A surface Cu atom (bonded to 9 Cu, and to Cl of the adsorbate; 0.1 Å above the adsorbate-free surface's top heavy atom; one of 2 alike) beside intact adsorbed SbCl3 on bare Cu(111) (coverage 1.14 per nm²) was studied in r2SCAN ΔSCF on r2SCAN+rVV10 geometries (remark: its lab check passed, but had no case like this; at best metastable, as a reacted form is lower), where its Cu 2p3/2 core-level binding energy relative to E$_F$ (calibrated against one experimental peak) equals 932.65 eV, its Cu 2p3/2 binding energy shift relative to the substrate peak equals -0.15 eV, its initial-state Cu 2p3/2 chemical shift referenced to the substrate signal equals -0.24 eV and its Cu 2p3/2 final-state shift vs. the substrate line equals 0.09 eV.